InP, antisite P on the In sublattice, charge +2, Td symmetry / RPBE at r²SCAN's lattice (remark: further local modes may be missing) / mean separation of the defect's phosphorus atom from 4 neighbouring phosphorus atoms in a cell of 64 lattice sites sampled at one k-point 2.265 Å